Computed values

Calculations on C₁₄H₂₀FNOS in P2₁, no. 4 with r²SCAN+rVV10 yield an electron density-of-states effective mass of 11 mₑ, a conduction-band effective DOS at room temperature of 8.9e+20 cm⁻³, an energy separation to the next conduction band of 0.00 eV, a hole mass of 11 mₑ, a m_dh* of 11 mₑ and a hole effective density of states (Nv) at room temperature of 8.7e+20 cm⁻³. Calculations on Na3 O9 P2 Sb1 in P2₁2₁2₁, no. 19 with r2SCAN yield an electron density-of-states effective mass of 0.91 mₑ, a conduction-band effective DOS at room temperature of 2.2e+19 cm⁻³, an energy separation to the next conduction band of 0.13 eV, a m_dh* of 26 mₑ, a hole effective density of states (Nv) at room temperature of 3.4e+21 cm⁻³ and a valence-band separation E_v1 − E_v2 of 0.00 eV. With r2SCAN, we obtain for Cl1 Eu1 H2 O2 in P2₁/m, no. 11 an electron density-of-states effective mass of 13 mₑ, a conduction-band effective DOS at room temperature of 1.1e+21 cm⁻³, an energy separation to the next conduction band of the same spin of 0.06 eV, an absolute energy difference between the majority- and minority-spin conduction band edges of 3.95 eV, a hole mass of 2.7 mₑ and a m_dh* of 3.3 mₑ. Calculations on Cs2LiVSe4 in Fddd with r²SCAN+rVV10 yield an electron density-of-states effective mass of 2.5 mₑ, a conduction-band effective DOS at room temperature of 9.6e+19 cm⁻³, an energy separation to the next conduction band of 0.00 eV, a hole mass of 1.9 mₑ, a m_dh* of 4.2 mₑ and a hole effective density of states (Nv) at room temperature of 2.1e+20 cm⁻³. With r²SCAN+rVV10, we obtain for C₆H₈CuN₆O₈ in P2₁/c, no. 14 an electron density-of-states effective mass of 16 mₑ, a conduction-band effective DOS at room temperature of 1.5e+21 cm⁻³, an energy separation to the next conduction band of the same spin of 0.00 eV, an absolute energy difference between the majority- and minority-spin conduction band edges of 0.65 eV, a hole mass of 15 mₑ and a m_dh* of 13 mₑ. With r²SCAN+rVV10, we obtain for As1 Cl1 Se1 in P2₁/c, no. 14 an electron density-of-states effective mass of 0.71 mₑ, a conduction-band effective DOS at room temperature of 1.5e+19 cm⁻³, an energy separation to the next conduction band of 0.12 eV, a hole mass of 1.0 mₑ, a m_dh* of 1.7 mₑ and a hole effective density of states (Nv) at room temperature of 5.6e+19 cm⁻³. Calculations on Rb2 Se4 Sr1 Zn2 in C2/m, no. 12 with r²SCAN+rVV10 yield an electron density-of-states effective mass of 0.25 mₑ, a conduction-band effective DOS at room temperature of 3.1e+18 cm⁻³, an energy separation to the next conduction band of 0.43 eV, a hole mass of 0.95 mₑ, a m_dh* of 2.0 mₑ and a hole effective density of states (Nv) at room temperature of 7.2e+19 cm⁻³. Calculations on chloromenite (Cu₉O₂(SeO₃)₄Cl₆) with r2SCAN yield an electron density-of-states effective mass of 3.0 mₑ, a conduction-band effective DOS at room temperature of 1.3e+20 cm⁻³, an energy separation to the next conduction band of the same spin of 0.17 eV, a hole mass of 3.8 mₑ, a m_dh* of 6.5 mₑ and a hole effective density of states (Nv) at room temperature of 4.2e+20 cm⁻³. Calculations on wurtzite-stannite Cu₂ZnSiSe₄ with r2SCAN yield an electron density-of-states effective mass of 0.15 mₑ, a conduction-band effective DOS at room temperature of 1.4e+18 cm⁻³, an energy separation to the next conduction band of 0.51 eV, a hole mass of 0.73 mₑ, a m_dh* of 1.0 mₑ and a hole effective density of states (Nv) at room temperature of 2.6e+19 cm⁻³. Calculations on F6 Hg2 Tc1 in P1̄, no. 2 with r2SCAN yield an electron density-of-states effective mass of 0.96 mₑ, a conduction-band effective DOS at room temperature of 2.4e+19 cm⁻³, an energy separation to the next conduction band of the same spin of 0.36 eV, a hole mass of 4.4 mₑ, a m_dh* of 4.0 mₑ and a hole effective density of states (Nv) at room temperature of 2e+20 cm⁻³. With r²SCAN+rVV10, we obtain for Ag1 Br2 Cs1 in Cmcm, no. 63 an electron density-of-states effective mass of 0.33 mₑ, a conduction-band effective DOS at room temperature of 4.8e+18 cm⁻³, an energy separation to the next conduction band of 0.91 eV, a hole mass of 1.1 mₑ, a m_dh* of 4.9 mₑ and a hole effective density of states (Nv) at room temperature of 2.7e+20 cm⁻³. Calculations on tetragonal Bi₄Ti₃O₁₂ with r2SCAN yield an electron density-of-states effective mass of 2.3 mₑ, a conduction-band effective DOS at room temperature of 9e+19 cm⁻³, an energy separation to the next conduction band of 0.00 eV, a hole mass of 1.5 mₑ, a m_dh* of 1.9 mₑ and a hole effective density of states (Nv) at room temperature of 6.7e+19 cm⁻³. Calculations on Mg2HfVO6 in P1 with r²SCAN+U yield an electron density-of-states effective mass of 9.4 mₑ, a conduction-band effective DOS at room temperature of 7.3e+20 cm⁻³, an energy separation to the next conduction band of the same spin of 0.06 eV, an absolute energy difference between the majority- and minority-spin conduction band edges of 0.75 eV, a hole mass of 6.4 mₑ and a m_dh* of 8.6 mₑ. Calculations on Cs2NbSBr5 in I4mm with r²SCAN+rVV10 yield an electron density-of-states effective mass of 2.4 mₑ, a conduction-band effective DOS at room temperature of 9.2e+19 cm⁻³, an energy separation to the next conduction band of 0.70 eV, a hole mass of 1.9 mₑ, a m_dh* of 4.0 mₑ and a hole effective density of states (Nv) at room temperature of 2e+20 cm⁻³. With r2SCAN, we obtain for Cd2 Cs1 F6 Rb1 in P4/mmm, no. 123 an electron density-of-states effective mass of 0.44 mₑ, a conduction-band effective DOS at room temperature of 7.2e+18 cm⁻³, an energy separation to the next conduction band of 2.15 eV, a hole mass of 1.1 mₑ, a m_dh* of 6.3 mₑ and a hole effective density of states (Nv) at room temperature of 4e+20 cm⁻³. With r2SCAN, we obtain for LiZnPO4·H2O in Pna21 an electron density-of-states effective mass of 0.54 mₑ, a conduction-band effective DOS at room temperature of 9.8e+18 cm⁻³, an energy separation to the next conduction band of 1.16 eV, a hole mass of 10 mₑ, a m_dh* of 12 mₑ and a hole effective density of states (Nv) at room temperature of 1e+21 cm⁻³. With r2SCAN, we obtain for In1 La3 Mn1 S7 in P6₃, no. 173 an electron density-of-states effective mass of 8.1 mₑ, a conduction-band effective DOS at room temperature of 5.8e+20 cm⁻³, an energy separation to the next conduction band of the same spin of 0.00 eV, a hole mass of 3.4 mₑ, a m_dh* of 5.3 mₑ and a hole effective density of states (Nv) at room temperature of 3e+20 cm⁻³. Calculations on Fr2RbVF6 in R-3m with r²SCAN+U yield an electron density-of-states effective mass of 20 mₑ, a conduction-band effective DOS at room temperature of 2.2e+21 cm⁻³, an energy separation to the next conduction band of the same spin of 1.84 eV, an absolute energy difference between the majority- and minority-spin conduction band edges of 1.22 eV, a m_dh* of 30 mₑ and a hole effective density of states (Nv) at room temperature of 4.2e+21 cm⁻³. With r²SCAN+U, we obtain for Br8 Ga2 Pb1 U1 in P2/m, no. 10 an electron density-of-states effective mass of 8.6 mₑ, a conduction-band effective DOS at room temperature of 6.4e+20 cm⁻³, an energy separation to the next conduction band of the same spin of 0.11 eV, an absolute energy difference between the majority- and minority-spin conduction band edges of 0.98 eV, a hole mass of 2.1 mₑ and a m_dh* of 2.3 mₑ. Calculations on Ag1 Ga1 Ge2 Se6 in Cc, no. 9 with r²SCAN+rVV10 yield an electron density-of-states effective mass of 2.0 mₑ, a conduction-band effective DOS at room temperature of 7e+19 cm⁻³, an energy separation to the next conduction band of 0.15 eV, a hole mass of 5.4 mₑ, a m_dh* of 9.6 mₑ and a hole effective density of states (Nv) at room temperature of 7.4e+20 cm⁻³. Calculations on Al1 Ga1 Te4 Zn1 in I4̄, no. 82 with r²SCAN+rVV10 yield an electron density-of-states effective mass of 0.39 mₑ, a conduction-band effective DOS at room temperature of 6.2e+18 cm⁻³, an energy separation to the next conduction band of 0.56 eV, a hole mass of 0.60 mₑ, a m_dh* of 2.0 mₑ and a hole effective density of states (Nv) at room temperature of 7.1e+19 cm⁻³. Calculations on La2 Mg1 O2 Se2 in P4̄m2, no. 115 with r2SCAN yield an electron density-of-states effective mass of 1.5 mₑ, a conduction-band effective DOS at room temperature of 4.6e+19 cm⁻³, an energy separation to the next conduction band of 0.03 eV, a hole mass of 1.2 mₑ, a m_dh* of 6.0 mₑ and a hole effective density of states (Nv) at room temperature of 3.7e+20 cm⁻³. With r2SCAN, we obtain for Au2 O11 Se4 in C2/c, no. 15 an electron density-of-states effective mass of 2.2 mₑ, a conduction-band effective DOS at room temperature of 8e+19 cm⁻³, an energy separation to the next conduction band of 0.00 eV, a hole mass of 6.1 mₑ, a m_dh* of 7.6 mₑ and a hole effective density of states (Nv) at room temperature of 5.2e+20 cm⁻³. Calculations on Cl3 I1 Pt1 in C2/m, no. 12 with r²SCAN+rVV10 yield an electron density-of-states effective mass of 0.93 mₑ, a conduction-band effective DOS at room temperature of 2.3e+19 cm⁻³, an energy separation to the next conduction band of 0.31 eV, a hole mass of 1.7 mₑ, a m_dh* of 1.7 mₑ and a hole effective density of states (Nv) at room temperature of 5.7e+19 cm⁻³.